Q: What does MACE-MPA-0 (machine-learned potential) give for Zr3Co2Cu3 (space group P-62m, hexagonal)?
A: The formation energy is -0.2 eV per atom.